IrCuGa4 (I422, No. 97); rSCAN (remark: doubtful: it includes the strain energy of another functional's geometry); formation energy -0.24 eV per atom
BaAuCuZn (R3m, No. 160); HSE06 (remark: doubtful: it includes the strain energy of another functional's geometry); formation energy -0.36 eV per atom
Zn3AsCl3 (Pm, No. 6); PBEsol; formation energy -0.77 eV per atom
Be2GePbP4 (I-4); GAM; formation energy 0.20 eV per atom
YSc2In2N5 (Cm, No. 8); rMS-RPBEl (remark: doubtful: it includes the strain energy of another functional's geometry); formation energy -0.85 eV per atom
Sn8GeSi (I-4); HSE06; formation energy 0.05 eV per atom
Si3As4 (P63/m, No. 176); HSE06; formation energy 0.18 eV per atom
SrRhZn (P-6m2, No. 187); PBEsol; formation energy -0.26 eV per atom
Li3TaTe4 (P-43m, No. 215); PET-OMat-S (machine-learned potential); formation energy -0.68 eV per atom
ScHf2Zr2 (C2/m, No. 12); TM; formation energy 0.06 eV per atom
LiNbRhTl (F-43m, No. 216); MS-B86bl; formation energy -0.21 eV per atom
Cd4STe3 (R3m); PET-OMat-S (machine-learned potential); formation energy -0.47 eV per atom
TiV2SiC4 (Pmm2, No. 25); PET-MAD-S 1.6 (machine-learned potential); formation energy -0.12 eV per atom
NaCa2AgBr6 (R3); PBEsol; formation energy -1.71 eV per atom
Pb6S3SeTe2 (C2/m); LDA (remark: doubtful: it includes the strain energy of another functional's geometry); formation energy -0.56 eV per atom
InGa2AlSb4 (P-42m); r²SCAN+rVV10; formation energy -0.19 eV per atom